Calculated properties

According to ωB97M-V//r2SCAN+rVV10, the reaction Al(SCH3)2* + F* → Al vacancy + AlF(SCH3)2(g) at a top Al atom (originally bonded to 5 F) on (01-12) surface of α-AlF3 at its pentacoordinate site (surface unit cell of 1.92 nm²) (remark: not checked against measurements; a state may be metastable) has a desorption energy (E_des) of the etch product of 5.17 eV.
At the r2SCAN+rVV10 level, the reaction AlCl3* → Al vacancy + AlCl3(g) at a top Al atom (originally bonded to 3 F and 3 O) on (0001) surface of fluorinated α-Al2O3, 10.2 F atoms/nm² (1.37 nm² cell of a rebuilt version of the surface) (remark: not checked against measurements; a state may be metastable; the starting site has a lower form; the surface has many rebuilt forms, and lower ones may exist) shows a desorption energy (E_des) of the etch product of 4.36 eV.
At the HSE06-D3(BJ)//r2SCAN+rVV10 level, the reaction In(Me2amd)2* + F* → In vacancy + InF(Me2amd)2(g) (Me2amd = N,N'-dimethylacetamidinate) at a top In atom (originally bonded to 3 O and 3 F) on F-terminated bixbyite In2O3(111) (3.4 F nm⁻²) (surface unit cell of 1.78 nm²) (remark: not checked against measurements; a state may be metastable) shows a desorption energy (E_des) of the etch product of 4.99 eV.
According to HSE06-D3(BJ)//r2SCAN+rVV10, the reaction Hf(py)* + 4 Cl* → Hf vacancy + HfCl4(py)(g) (py = pyridine) at a top Hf atom (originally bonded to 4 O and 3 Cl) on chlorinated monoclinic HfO2(-111), with 9.2 Cl per nm² (1.31 nm² cell) (remark: not checked against measurements; includes the strain of a crowded layer; may include a rearrangement of the surface) has a desorption energy (E_des) of the etch product of 2.41 eV.
At the RPBE//r2SCAN+rVV10 level, the reaction Hf(HCOO)2* + 2 F* → Hf vacancy + HfF2(HCOO)2(g) at a top Hf atom (originally bonded to 6 F) on HfF4 (100) surface (surface unit cell of 1.52 nm²) (remark: not checked against measurements) shows a desorption energy (E_des) of the etch product of 0.92 eV.
At the rev-vdW-DF2//r2SCAN+rVV10 level, the reaction Ga(CH3)2* + F* → Ga vacancy + GaF(CH3)2(g) at a top Ga atom (originally bonded to 6 F) on GaF3(01-12) surface at a six-coordinate site (surface unit cell of 2.01 nm²) (remark: not checked against measurements; a state may be metastable) shows a desorption energy (E_des) of the etch product of 2.82 eV.
At the RPBE//r2SCAN+rVV10 level, the reaction Co(TMEDA)* + 2 Cl* → Co vacancy + CoCl2(TMEDA)(g) (TMEDA = tetramethylethylenediamine) at a top Co atom (originally bonded to 5 Cl) on CoCl2 (10-14) surface (surface unit cell of 1.49 nm²) (remark: not checked against measurements) shows a desorption energy (E_des) of the etch product of -0.64 eV.
At the r2SCAN+rVV10 level, the reaction Zn(CH3)2* → Zn vacancy + Zn(CH3)2(g) at a top Zn atom (originally bonded to 4 F and 1 O) on (10-10) surface of fluorinated wurtzite-type ZnO, 11.9 F atoms/nm² (surface unit cell of 1.34 nm²) (remark: not checked against measurements; a state may be metastable; the surface is metastable, as it has a lower form) shows a desorption energy (E_des) of the etch product of 1.16 eV.